gaseous B(vinyl)⁻, doublet, anion of: vinylboron by ωB97X-D3(BJ) => charge on the B atom from Hirshfeld population analysis (HPA) -0.45 e, Hirshfeld partial charge on the CH=CH2 group -0.55 e, Hirshfeld ρ_s(B) 0.41, Hirshfeld-integrated spin density ρ_s on the ethenyl group 0.59
gaseous BMe, name: methylboron by ωB97X-D3(BJ) => charge on the B atom from Hirshfeld population analysis (HPA) 0.00 e, Hirshfeld charge of the methyl ligand 0.00 e
gaseous B(OEt)⁺, doublet, cation of: ethoxoboron by ωB97X-D3(BJ) => charge on the B atom from Hirshfeld population analysis (HPA) 0.65 e, Hirshfeld charge of the OEt ligand 0.35 e, Hirshfeld ρ_s(B) 0.99, Hirshfeld spin population on the ethoxy ligand 0.01
gaseous BMeEt⁻, singlet, anion of: ethyl(methyl)boron by ωB97X-D3(BJ) => charge on the B atom from Hirshfeld population analysis (HPA) -0.36 e, Hirshfeld charge of the methyl ligand -0.28 e, Hirshfeld charge of the ethyl ligand -0.35 e
gaseous BH3(AsH3), name: (arsine)trihydridoboron by ωB97X-D3(BJ) => charge on the B atom from Hirshfeld population analysis (HPA) -0.13 e, partial charge (Hirshfeld) per terminal H on the central B -0.08 e, Hirshfeld charge on the arsine ligand 0.36 e
gaseous BCl2(OiPr)⁻, doublet, anion of: dichloro(isopropoxy)borane by ωB97X-D3(BJ) (remark: the ion is at best metastable) => charge on the B atom from Hirshfeld population analysis (HPA) -0.08 e, minimum Hirshfeld charge on a single Cl atom -0.31 e, most positive chlorine Hirshfeld atomic charge -0.30 e, total Hirshfeld charge of the OCH(CH₃)₂ fragment -0.31 e, Hirshfeld ρ_s(B) 0.64, lowest Hirshfeld spin population on a single Cl atom 0.10
gaseous BMe2⁺, singlet, cation of: dimethylboron by ωB97X-D3(BJ) => charge on the B atom from Hirshfeld population analysis (HPA) 0.52 e, Hirshfeld group charge of each methyl ligand 0.24 e
gaseous B(NCO)3, name: tris(isocyanato)borane by ωB97X-D3(BJ) => charge on the B atom from Hirshfeld population analysis (HPA) 0.35 e, Hirshfeld charge on each isocyanato ligand -0.12 e